DFT results

[r2SCANh] hexagonal CsLuO2 in #194: calculated band gap = 3.83 eV